DFT results

When Cs2SiSe2S in C2/m is calculated with r2SCAN+rVV10, the band centre from the valence band top (filled shells, S 3p) is -2.85 eV.
We ran r2SCAN+rVV10 on ZnGa2Te3S in P1 and found that its band centre from the valence band top (filled shells, Te 5s) is -10.86 eV, its electrons per atom (filled shells, Te 5p) is 4.4, its band centre from the valence band top (filled shells, Te 5p) is -2.33 eV, its electrons per atom (filled shells, S 3p) is 4.7 and its band centre from the valence band top (filled shells, S 3p) is -3.31 eV.